{"compound": "Ag2SiSeS2", "space_group": "Imm2", "system": "(100) surface", "method": "r2SCAN+rVV10", "IP [eV]": 5.79}
{"compound": "CdGaAl3Sb4Se(11-20) slab", "space_group": "R3m", "method": "r2SCAN+rVV10", "IP [eV]": 5.17}
{"compound": "Rb2PdSe2(011) slab", "space_group": "Immm", "method": "r2SCAN+rVV10", "IP [eV]": 3.27}
{"compound": "TiVO3(11-20) slab", "space_group": "R3c", "method": "DFT (r2SCAN)", "IP [eV]": 4.27}
{"compound": "LuMoO4(010) slab", "space_group": "C2/c", "method": "DFT (r2SCAN)", "IP [eV]": 4.68}
{"compound": "BaSbBr(001) slab", "space_group": "P21/m", "method": "r2SCAN+rVV10", "IP [eV]": 3.65}
{"compound": "lithium niobite (LiNbO2)", "system": "(0001) surface", "method": "DFT (r2SCAN)", "IP [eV]": 1.30}
{"compound": "BaCaGaF7(10-2) slab", "space_group": "P21/c", "method": "DFT (r2SCAN)", "IP [eV]": 9.03}
{"compound": "Na7Sr8Mn8CuH48(100) slab", "space_group": "Imm2", "method": "DFT (r2SCAN)", "IP [eV]": 3.02}
{"compound": "Mg2GeSiN4(010) slab", "space_group": "Pc", "method": "DFT (r2SCAN)", "IP [eV]": 4.83}
{"compound": "Tl2Mn3F8", "space_group": "C2/m", "system": "(100) surface", "method": "r2SCAN+U", "IP [eV]": 4.87}
{"compound": "VSe2I2", "space_group": "C2/m", "system": "(001) surface", "method": "r2SCAN+D4", "IP [eV]": 5.69}
{"compound": "Bi2SnSe4(0001) slab", "space_group": "R-3m", "method": "r2SCAN+rVV10", "IP [eV]": 5.84}
{"compound": "CdAl4Sb4S(11-20) slab", "space_group": "R3m", "method": "r2SCAN+rVV10", "IP [eV]": 5.24}
{"compound": "Pb3SnO5(101) slab", "space_group": "P21", "method": "r2SCAN+rVV10", "IP [eV]": 5.69}
{"compound": "YP5(100) slab", "space_group": "P21/m", "method": "DFT (r2SCAN)", "IP [eV]": 4.47}
{"compound": "ZnSb2O4", "space_group": "P42/mbc", "system": "(110) surface", "method": "r2SCAN+rVV10", "IP [eV]": 6.43}
{"compound": "ZnInGeAs3(110) slab", "space_group": "I-42d", "method": "r2SCAN+rVV10", "IP [eV]": 5.08}
{"compound": "ScVO4", "space_group": "Cmcm", "system": "(112) surface", "method": "DFT (r2SCAN)", "IP [eV]": 7.57}
{"compound": "Ca5Ta4O15", "space_group": "P-3c1", "system": "(0001) surface", "method": "DFT (r2SCAN)", "IP [eV]": 5.67}
{"compound": "Zn2TeS(010) slab", "space_group": "Cm", "method": "r2SCAN+rVV10", "IP [eV]": 5.78}
{"compound": "CaZn2As2(10-11) slab", "space_group": "P-3m1", "method": "DFT (r2SCAN)", "IP [eV]": 4.02}
{"compound": "Na2SrNb2O7(001) slab", "space_group": "I4/mmm", "method": "r2SCAN+rVV10", "IP [eV]": 5.36}
{"compound": "CuMnVO4(010) slab", "space_group": "Cmcm", "method": "r2SCAN+U+rVV10", "IP [eV]": 6.32}